| Formula | System | Functional | Remark | Result |
|---|---|---|---|---|
| In interstitial near the amorphous Al$_2$O$_3$/amorphous InGaZn$_4$O$_7$ interface | 4.5 Å into the amorphous Al2O3 from interface 2, bonded to 6 O at charge +3, bonded to 1 Al + 1 O at charge +1 | HSE06 | one site in one model; one charge is only metastable; this method missed its lab check; includes rebonding | vertical level above valence band of amorphous InGaZn4O7 (charge +2 to +3) 1.15 eV; relaxation energy after the vertical transition (charge +2 to +3) 2.51 eV; mass-weighted displacement ΔQ between the charge states (+3/+2) 10.2 amu^½ Å |
| O interstitial near the amorphous HfO$_2$/amorphous InGaZn$_4$O$_7$ interface | 0.1 Å deep in the amorphous HfO$_2$ measured from interface #2, number of bonds: 1 to O for charge +2 e, 2 to Hf and 1 to In for charge -2 e | HSE06 | one site in one model; the glass itself may hold the carrier; this method missed its lab check; includes rebonding | vertical level above valence band of amorphous InGaZn4O7 (charge +2 to +1) 2.94 eV; relaxation energy after the vertical transition (charge +2 to +1) 1.99 eV; mass-weighted displacement ΔQ between the charge states (+2/+1) 6.7 amu^½ Å |